Simulation summary

wurtzite ZnO [P63mc], vacancy–Na defect pair (Vac_O–Na_Zn), total magnetic moment 1 μB for q = 0 and 0 μB for q = -1 by DD-r2SCAN (remark: one charge is never the lowest (negative U); such values missed their lab check) -> emission FWHM at 0 K for hole capture in charge state -1 0.41 eV
quartz (SiO2) [P3221], B interstitial (B_i), spin magnetic moments of 0 and 1 μB in charge states -1 and -2, respectively, metastable in charge state -2 by DD-r2SCAN (remark: such values missed their lab check) -> emission FWHM at 0 K for hole capture in charge state -2 0.61 eV
4H-SiC, vacancy–P defect pair (Vac_C–P_Si), C(k) and Si(k) sites, spin moment 1 μB in the +2 charge state and 0 μB in the +1 charge state, with the +1 state in a metastable geometry by hybrid DFT (HSE06) (remark: such values missed their lab check) -> luminescence band width at 0 K for capture of an electron by the defect with charge +2 0.38 eV, emission FWHM at 0 K for hole capture in charge state +1 0.39 eV
cubic C [Fd-3m], vanadium substitutional, total magnetic moment 0 μB for q = +1 and 1 μB for q = 0 by HISS (remark: such values missed their lab check) -> luminescence band width at 0 K for capture of an electron by the defect with charge +1 0.20 eV
zinc-blende GaP [F-43m], Ir on Ga's site, net spin 0 μB at charge 0 and 1 μB at charge -1, in a metastable form at charge -1 by hybrid DFT (HSE06) (remark: the spin is unsure; such values missed their lab check) -> luminescence band width at 0 K for capture of an electron by the defect with charge 0 0.14 eV, emission FWHM at 0 K for hole capture in charge state -1 0.15 eV
β-Si3N4 [P63/m], vacancy–O defect pair (Vac_N–O_N), at N sites with 3 Si neighbors (average 1.73 Å) and 3 Si neighbors (average 1.74 Å), spin moment 1 μB in the -1 charge state and 0 μB in the -2 charge state by HISS (remark: such values missed their lab check) -> luminescence band width at 0 K for capture of an electron by the defect with charge -1 0.49 eV, emission FWHM at 0 K for hole capture in charge state -2 0.59 eV
hexagonal La2O3 [P-3m1], C on O's site, net spin 1 μB at charge +5 and 0 μB at charge +4, in a metastable form at charge +5 by DD-r2SCAN (remark: it has rearranged away from the named sites; one charge is never the lowest (negative U); an unsure charge correction; such values missed their lab check) -> luminescence band width at 0 K for capture of an electron by the defect with charge +5 0.58 eV
anatase TiO2, Cu dopant on a Ti site (Cu_Ti), total magnetic moment 2 μB for q = -1 and 1 μB for q = -2 by HISS (remark: a lower electronic state was found; such values missed their lab check) -> luminescence band width at 0 K for capture of an electron by the defect with charge -1 0.61 eV
zircon-type ZrSiO4, Si vacancy defect (Vac_Si), spin magnetic moments of 0 and 1 μB in charge states -2 and -3, respectively, metastable in charge state -3 by HISS (remark: one charge is never the lowest (negative U); such values missed their lab check) -> emission FWHM at 0 K for hole capture in charge state -3 0.55 eV
ordered Hf0.5Zr0.5O2 [Pc], Ta dopant on a Hf site (Ta_Hf), total magnetic moment 0 μB for q = -3 and 1 μB for q = -4 by DD-r2SCAN (remark: the host also self-traps holes; such values missed their lab check) -> emission FWHM at 0 K for hole capture in charge state -4 0.40 eV
rutile SnO2 [P42/mnm], N on O's site, net spin 2 μB at charge +1 and 1 μB at charge 0 by HISS (remark: one charge is never the lowest (negative U); such values missed their lab check) -> luminescence band width at 0 K for capture of an electron by the defect with charge +1 0.59 eV
C-type Y2O3, Bi dopant on an Y site (Bi_Y), Y site in a shell of 6 O, mean radius 2.28 Å, charge states -1 and -2 with net moments of 1 μB and 0 μB respectively, the -1 state being metastable by HISS (remark: one charge is never the lowest (negative U); the host also self-traps holes; such values missed their lab check) -> emission FWHM at 0 K for hole capture in charge state -2 0.46 eV
cubic MgO [Fm-3m], N dopant on an O site (N_O), total magnetic moment 1 μB for q = +4 and 0 μB for q = +3 by hybrid DFT (HSE06) (remark: it has rearranged away from the named sites; an unsure charge correction; such values missed their lab check) -> luminescence band width at 0 K for capture of an electron by the defect with charge +4 0.83 eV
wurtzite AlN [P63mc], B on Al's site next to a vacancy of N, net spin 0 μB at charge +1 and 1 μB at charge 0 by hybrid DFT (HSE06) (remark: such values missed their lab check) -> emission FWHM at 0 K for hole capture in charge state 0 0.68 eV
monoclinic HfO2 [P21/c], Sn–C defect pair (Sn_Hf–C_O), O site in a shell of 3 Hf, mean radius 2.08 Å, charge states +2 and +1 with net moments of 0 μB and 1 μB respectively, the +2 state being metastable by DD-r2SCAN (remark: a lower electronic state was found; one charge is never the lowest (negative U); the host also self-traps holes; such values missed their lab check) -> emission FWHM at 0 K for hole capture in charge state +1 0.54 eV
diamond cubic Si [Fd-3m], Zn–Sn defect pair (Zn_Si–Sn_Si), total magnetic moment 1 μB for q = -1 and 0 μB for q = -2 by DFT (r2SCAN) (remark: such values missed their lab check) -> emission FWHM at 0 K for hole capture in charge state -2 0.12 eV
β-Ga2O3 [C2/m], N on O's site next to a vacancy of O, on the O site with 4 Ga neighbours at a mean 2.01 Å and the O site with 3 Ga neighbours at a mean 1.87 Å, net spin 1 μB at charge +2 and 0 μB at charge +1, in a metastable form at charge +1 by HISS (remark: such values missed their lab check) -> luminescence band width at 0 K for capture of an electron by the defect with charge +2 0.57 eV
α-GaN, Sc–F defect pair (Sc_Ga–F_N), total magnetic moment 1 μB for q = +1 and 0 μB for q = 0 by HISS (remark: one charge is never the lowest (negative U); it has rearranged away from the named sites; such values missed their lab check) -> emission FWHM at 0 K for hole capture in charge state 0 0.48 eV
alpha-Al2O3 [R-3c], C on O's site next to a vacancy of O, net spin 1 μB at charge -1 and 0 μB at charge -2, in a metastable form at charge -1 by HISS (remark: such values missed their lab check) -> luminescence band width at 0 K for capture of an electron by the defect with charge -1 0.76 eV, emission FWHM at 0 K for hole capture in charge state -2 0.72 eV
h-BN, B vacancy defect (Vac_B), spin magnetic moments of 1 and 0 μB in charge states -2 and -3, respectively, metastable in charge state -3 by hybrid DFT (HSE06) (remark: an unsure charge correction; such values missed their lab check) -> emission FWHM at 0 K for hole capture in charge state -3 0.46 eV
monoclinic ZrO2 [P21/c], F dopant on an O site (F_O), O sublattice position coordinated by 3 Zr atoms, mean separation 2.09 Å, total spin magnetization 0 μB (charge state +1), 1 μB (charge state 0) by hybrid DFT (HSE06) (remark: the host also self-traps holes; such values missed their lab check) -> emission FWHM at 0 K for hole capture in charge state 0 0.55 eV
cubic BAs [F-43m], H interstitial (H_i), spin magnetic moments of 1 and 0 μB in charge states 0 and -1, respectively, metastable in charge state -1 by DFT (r2SCAN) (remark: such values missed their lab check) -> emission FWHM at 0 K for hole capture in charge state -1 0.14 eV